Computed values

HSE06-D3(BJ)//r2SCAN+rVV10 predicts that the reaction Mo(NMe2)4 → Mo(NMe2)3* + NMe2* (with further changes of bonds; Mo(NMe2)4 = tetrakis(dimethylamido)molybdenum) on hydroxylated monoclinic ZrO2(-111) facet bearing 4.5 bridging OH groups per square nanometer (supercell area of 1.33 nm²) (remark: r2SCAN+rVV10 missed its lab check on barriers; a lower path may exist; its electronic state is in doubt) has a TS energy relative to separated reactants of -0.42 eV.
optB88-vdW//r2SCAN+rVV10 gives the reaction [C5H7O2]* + Mo(NMe2)4 → NMe2* + [C5H7O2]Mo(NMe2)3* (Mo(NMe2)4 = tetrakis(dimethylamido)molybdenum) at a full inhibitor layer of acetylacetone (enol) (bound by Hacac + OH* → C5H7O2* + H2O; 3.6 per nm²), less one molecule per cell, on a-Al2O3 with an OH site density of 7.2 sites/nm² (supercell area of 1.11 nm²) (remark: not checked against measurements; a higher saddle may lie on the way; an unconfirmed saddle; one patch of a glass that a learned potential made; the slab has a lower form) a TS energy relative to separated reactants of 1.60 eV and an energy barrier with respect to the adsorbed state of 2.64 eV.
rev-vdW-DF2//r2SCAN+rVV10 gives the reaction [C5H7O2]* + Mo(cht)(CO)3 → [C5H7O2]Mo(cht)(CO)2* + CO (Mo(cht)(CO)3 = tricarbonyl(cycloheptatriene)molybdenum) at a full inhibitor layer of acetylacetone (enol) (bound by Hacac → C5H7O2* + ½ H2; 2.7 per nm²) on clean W(110) (supercell area of 1.48 nm²) (remark: not checked against measurements; a spectator ligand has slipped on or left its metal; from a constrained structure, not a true saddle) a TS energy relative to separated reactants of 2.14 eV and an energy barrier with respect to the adsorbed state of 2.68 eV.
ωB97M-V//r2SCAN+rVV10 gives the reaction O-H* + BCl3 → O-BCl2* + HCl (first ligand exchange) on hydroxylated (101) surface of α-cristobalite SiO2, 4.9 OH nm⁻², all single silanols (surface supercell of 1.63 nm²) (remark: r2SCAN+rVV10 missed its lab check on barriers; a lower path may exist; other bonds change too) a transition state energy with respect to the isolated reactants of -0.33 eV and an energy barrier of the reverse surface reaction, from adsorbed products of 0.72 eV.
optB88-vdW//r2SCAN+rVV10 gives the reaction [C3H4F3S]* + MoO2Cl2 → Cl* + [C3H4F3S]MoO2Cl at a full inhibitor layer of CF3C2H4SH (bound by CF3C2H4SH + NH2* → C3H4SF3* + NH3; 3.4 per nm²), less one molecule per cell, on a-Si3N4 surface bearing 4.3 NH2 groups and 4.3 NH groups per nm² (supercell area of 1.16 nm²) (remark: not checked against measurements; a higher saddle may lie on the way; a lower path may exist; an unconfirmed saddle; its edge-sharing tetrahedra may be unusually reactive; one patch of a glass that a learned potential made; the reference layer relaxed to a lower form; the slab has a lower form) a TS energy relative to separated reactants of 0.74 eV and an energy barrier with respect to the adsorbed state of 1.63 eV.
optB88-vdW//r2SCAN+rVV10 gives the reaction O-[C3H9Si]* + HfCl4 → O-HfCl3* + [C3H9Si]Cl at a full inhibitor layer of (dimethylamino)trimethylsilane (bound by SiMe3(NMe2) + H* → SiC3H9* + C2H7N; 2.7 per nm²), less one molecule per cell, on amorphous MoO3 with 4.1 OH per nm² (a model of molybdenum's native oxide) (1.46 nm² cell) (remark: not checked against measurements; one patch of a glass that a learned potential made) a TS energy relative to separated reactants of 0.45 eV, an energy barrier with respect to the adsorbed state of 1.73 eV, a reaction energy from the separated reactants to the adsorbed products of -0.79 eV and a ΔE_rxn (separated reactants → separated products) of 0.04 eV.
rev-vdW-DF2//r2SCAN+rVV10 predicts that the reaction Mo(cht)(CO)3 → Mo(cht)(CO)2* + CO* (Mo(cht)(CO)3 = tricarbonyl(cycloheptatriene)molybdenum) on clean Cu(111) (supercell area of 0.88 nm²) (remark: r2SCAN+rVV10 missed its lab check on barriers; a higher saddle may lie on the way) has a TS energy relative to separated reactants of -0.44 eV.
ωB97M-V//r2SCAN+rVV10 predicts that the reaction [C4H10O3P]H* + Ru(EtCp)2 → [C4H10O3P]Ru(EtCp)* + EtCpH (Ru(EtCp)2 = bis(ethylcyclopentadienyl)ruthenium) at a full inhibitor layer of butylphosphonic acid (bound by BuPO3H2 + OH* → PC4H10O3* + H2O; 3.3 per nm²) on a-HfO2 with an OH site density of 6.7 sites/nm² (supercell area of 1.19 nm²) (remark: not checked against measurements; from a constrained structure, not a true saddle; one patch of a glass that a learned potential made) has a TS energy relative to separated reactants of 2.13 eV and an energy barrier with respect to the adsorbed state of 3.06 eV.
rev-vdW-DF2//r2SCAN+rVV10 gives the reaction SiMe3(NMe2) → SiMe3* + NMe2* (with further changes of bonds; SiMe3(NMe2) = (dimethylamino)trimethylsilane) on clean TiSi2(001) with the C54 structure (supercell area of 1.57 nm²) (remark: r2SCAN+rVV10 missed its lab check on barriers; the slab has a lower form) a TS energy relative to separated reactants of -0.18 eV.
rev-vdW-DF2//r2SCAN+rVV10 predicts that the reaction Ru(EtCp)2 → C14H17Ru* + H* (by C-H scission; Ru(EtCp)2 = bis(ethylcyclopentadienyl)ruthenium) at a full inhibitor layer of diethyl disulfide (bound by Et2S2 → 2 C2H5S*; 2.5 per nm²) on clean Ru(0001) (supercell area of 1.57 nm²) (remark: not checked against measurements; an unconfirmed saddle; the inhibitors move aside, over an unknown barrier) has a TS energy relative to separated reactants of 0.50 eV, an energy barrier with respect to the adsorbed state of 0.99 eV and a ΔE‡ shift of the TS level by the inhibitor (inhibited − uninhibited, best site on each) of 2.33 eV.
rev-vdW-DF2//r2SCAN+rVV10 predicts that the reaction HfCl4 → HfCl3* + Cl* at a full inhibitor layer of pyridine (bound by pyridine → C5H4N* + ½ H2; 4.6 per nm²) on clean Mo(110) (supercell area of 1.54 nm²) (remark: not checked against measurements) has a TS energy relative to separated reactants of 0.93 eV, an energy barrier with respect to the adsorbed state of 1.23 eV and a ΔE‡ shift of the TS level by the inhibitor (inhibited − uninhibited, best site on each) of 3.77 eV.
optB88-vdW//r2SCAN+rVV10 gives the reaction [C4H9S]* + HfCl4 → Cl* + [C4H9S]HfCl3* at a full inhibitor layer of butanethiol (bound by BuSH + OH* → C4H9S* + H2O; 3.1 per nm²), less one molecule per cell, on amorphous Ta2O5 with 4.7 OH per nm² (1.27 nm² cell) (remark: not checked against measurements; an unconfirmed saddle; one patch of a glass that a learned potential made; the slab has a lower form) a TS energy relative to separated reactants of -1.13 eV and an energy barrier with respect to the adsorbed state of 0.70 eV.
optB88-vdW//r2SCAN+rVV10 gives the reaction O-[C5H13O2Si]* + HfCl4 → O-HfCl3* + [C5H13O2Si]Cl* at a full inhibitor layer of trimethoxy(propyl)silane (bound by Si(nPr)(OMe)3 + H* → SiC5H13O2* + CH4O; 2.0 per nm²) on a-TiO2 with an OH site density of 4.1 sites/nm² (supercell area of 1.46 nm²) (remark: not checked against measurements; one patch of a glass that a learned potential made; the top may be a constrained point on the way into the layer) a TS energy relative to separated reactants of -0.68 eV.